formula & symmetry & system & method & result \\
\hline
Sn$_2$GeSeTe$_2$ & No. 156 & -1% biaxial strain in the (0001) plane & PBEsol & energy relative to the unstrained cell 1.422 meV/atom; mean in-plane stress, positive in tension -0.790 GPa \\
intermetallic Co$_5$Pd$_4$Ni & No. 156 & -2% uniaxial strain along [1-100] & EAM (force field) & energy relative to the unstrained cell 2.588 meV/atom; uniaxial stress, positive in tension -3.208 GPa \\